r²SCAN gives hafnium molybdenum carbide (Hf$_3$MoC$_4$) in I4/mmm an atomic volume of 11.9 Å^3/atom.
HSE predicts that MnP-type WP (remark: doubtful: it includes the strain energy of another functional's geometry) has an enthalpy of formation of -0.41 eV per atom.
HSEsol gives Pb$_5$S$_2$SeTe$_2$ in I4mm (at a pressure of 4 GPa) a calculated minimum direct energy gap of 0.350 eV.
MACE-MPA-0 (machine-learned potential) predicts that Ga$_6$N$_2$P$_3$Sb in Pm (remark: without LO-TO splitting) has a highest optical phonon frequency at Γ of 421 cm^-1.
DFT-LDA predicts that Ga$_3$B$_2$As$_5$ in Imm2 has a calculated minimum direct energy gap of 0.600 eV.
r²SCAN gives FeSeO$_4$ in Cmcm (remark: not the ground state) an enthalpy of formation of -0.95 eV per atom.
HSE06+D3 predicts that C10H15N3O8 in P1 (at 4 GPa) (remark: doubtful) has an electron effective mass m* of 5.14 m₀.
PET-OMat-S (machine-learned potential) predicts that intermetallic MnCo$_3$ in P6$_3$/mmc (remark: doubtful: it relaxed to a cell whose proportions differ from the given one's by over 8%) has an atomic volume of 10.3 Å^3/atom.
WC predicts that intermetallic PtNi$_2$ in P$\bar{3}$m1 has an average DOS within approximately ±0.2 eV of the Fermi level of 1.563 states/eV per atom, an average electron speed at the Fermi level of 2.879 10⁵ m/s, a DOS spin polarization near E$_F$ of -75.90 % and a maximum site-projected spin moment of 0.765 μB.
r²SCAN-L gives intermetallic ReFeAl in I4mm (at the lattice parameters of MnFeAl) a calculated band gap of 0.00 eV.
GGA-PBEsol gives CaTiAs$_2$O$_8$ in C2/m an enthalpy of formation of -2.12 eV per atom.
HSE06@PBE gives CsZnAs$_3$O$_6$ in R3 a calculated minimum direct energy gap of 4.319 eV.
WC gives titanium molybdenum tantalum carbide (TiMoTaC$_3$) in C2 a calculated band gap of 0.00 eV.
HSE predicts that intermetallic PtNi$_2$CuTi$_4$ in P4mm has an atomic volume of 14.1 Å^3/atom.
GGA-PBEsol predicts that BaSeF$_6$ in C2 has a crystal density of 4.625 g/cc, an average nearest-neighbor distance ⟨d$_{NN}$⟩ of 2.030 angstrom, a lattice parameter a of 6.467 angstrom, a b of 7.421 angstrom, a length of lattice vector c of 5.051 angstrom and an interaxial angle β in the conventional cell of 101.9 deg.
r²SCAN gives thallium potassium indium oxide (TlKIn$_2$O$_2$) in Cm an enthalpy of formation of -1.05 eV per atom.
r²SCAN predicts that sodium bismuth lead oxide (NaBiPb$_2$O$_6$) in C2/m has an electron effective mass m* of 0.56 m₀.
HSE predicts that Sc3Ag3VTe8 in R-3m (at 1.5 GPa) has a net spin moment of 0.12 μB/atom.
HSE gives SnPb$_5$S$_3$Te$_3$ in Cm a calculated minimum direct energy gap of 0.874 eV.
GGA-PBEsol predicts that intermetallic Ag$_2$Zn$_5$Al in I4/mmm (initial structure: I4mm) has an average DOS within approximately ±0.2 eV of the Fermi level of 0.314 states/eV per atom and a structural energy difference relative to the I4/mmm form of 0.00 meV/atom.
r²SCAN gives In$_2$Al$_2$NP$_3$ in Pmm2 a lattice parameter a of 3.885 angstrom, a b of 7.664 angstrom, a length of lattice vector c of 5.354 angstrom, a crystal density of 4.069 g/cc and an average nearest-neighbor distance ⟨d$_{NN}$⟩ of 2.209 angstrom.
MACE-MPA-0 (machine-learned potential) gives RbIrPO$_6$ in P312 a minimum optical phonon frequency ω$_{min}$ at the Γ point (imaginary modes negative) of 53.35 cm^-1.
r²SCAN gives Ti$_{12}$CO$_3$N$_2$ in Cmm2 (at a pressure of 7.5 GPa) an atomic volume of 11.9 Å^3/atom.
PBEsol+DMFT gives ruthenium iridium cobalt silicide (Ru$_4$IrCoSi$_2$) in P$\bar{4}$m2 (at the lattice parameters of Fe$_4$IrCoSi$_2$) a max. long-lived d moment (PM state) of 0.821 μB, a largest equal-time local magnetic moment of any d shell of 1.548 μB and a quasi-particle mass in units of the bare band mass of 1.744.